compound	space group	case	functional	remark	total magnetization of the cell [Bohr magnetons]	largest local magnetic moment (spin contribution) [Bohr magnetons]
ordered Ge0.25Si0.75	P3m1	P dopant on a Si site (PSi) (site 6 of 9), 11.1% P	PBEsol	doubtful	0.161	0.025
MnS	Cmc21	As substituting for S, 1 in 16	PBE	-	1	3.866
ordered Mg0.5Zn0.5O	P3m1	neutral vacant Zn site (VZn) (site 1 of 3), 48-atom cell	r²SCAN	-	1.981	0.192
MgF2	P3121	O dopant on a F site (OF), 16.7% O	PBEsol	-	1	0.787